First-principles data

When CaSn3Te4 (space group R3m) is calculated with HSE, the calculated least direct gap is 0.42 eV.